DFT results

formula  symmetry  case  method  remark  result
Sc4PAsBiSb  P2/m  -  BEEF-vdW  -  density of states within about 0.4 eV of the Fermi level 0.322 states/eV per atom
Ba₂Mg₃Ag  R3̄m  -  N12  -  volume 31.2 Å³/atom
Zr₃O  R3̄c  -  r²SCAN  doubtful  phonon-limited resistivity at 300 K 56.7 μΩ cm
Zn₂PbO₄  Fd3̄m  with the lattice vectors of Ni₂PbO₄  HSE  without LO-TO splitting  highest zone-center phonon frequency 697 cm-1
LaYV₂O₈  I4̄m2  P = 6 GPa  GGA-PBEsol  -  volume 13.4 Å³/atom
MgCdS2  P3m1  -1% uniaxial strain along [1-100]  r²SCAN  -  lowest optical phonon at the zone centre (negative if imaginary) 63.38 cm⁻¹
Cd₄SSe₂Te  P4̄m2  -  PBEsol+D3  without LO-TO splitting  highest zone-center phonon frequency 274 cm-1
SO₃  P2₁/c  strained +1.5% in shear between [001] and [010]  HSE06+D3(BJ)  without LO-TO splitting  highest zone-center phonon frequency 1564 cm-1